Computed values

DFT-r2SCAN gives intermetallic Sr3Li (Fm-3m, no. 225) (remark: doubtful: it includes the strain energy of another functional's geometry) a mixing energy relative to Sr and Li in the Im-3m structure of 87.32 meV/atom.